Calculated properties

When TaTi2 (Cmmm) is calculated with r2SCAN+D3(BJ), the energy of formation is 0.12 eV per atom.

We ran r2SCAN+rVV10 on RuW₂Ta₃ (P4/mmm) and found that its energy of formation is -0.25 eV per atom.

We ran SOGGA on ScHfRuCo (F-43m) and found that its energy of formation is -0.53 eV per atom.

We ran hybrid DFT (HSE06) on CuCoRhTa (F-43m) and found that its energy of formation is -0.19 eV per atom.

We ran DFT (r2SCAN) on MoW₃O₈ (Pmm2) (remark: doubtful: it includes the strain energy of another functional's geometry) and found that its energy of formation is -2.06 eV per atom.

We ran r2SCAN+D3(BJ) on AuCu₃F₈ (C2/m) (remark: not the ground state) and found that its energy of formation is -1.55 eV per atom.

When Pd₄PtNiMg₆ (I4/mmm) is calculated with DFT (PBEsol), the energy of formation is -0.62 eV per atom.

We ran DFT (r2SCAN) on Ti3TaGa2N2 (P3m1) and found that its energy of formation is -1.19 eV per atom.

We ran PBEsol+D3(BJ) on In₂PSb (I-42d) (remark: doubtful: it includes the strain energy of another functional's geometry) and found that its energy of formation is -0.05 eV per atom.

We ran PET-OMat-S+D3(BJ) (machine-learned potential) on CuScSSe (P3m1) and found that its energy of formation is -1.23 eV per atom.

When Si₃C (P-3m1) is calculated with PET-OMAD-S (machine-learned potential), the energy of formation is 0.25 eV per atom.

We ran DFT (r2SCAN) on Cd₂Ca₇SrBa₂ (I4mm) and found that its energy of formation is -0.10 eV per atom.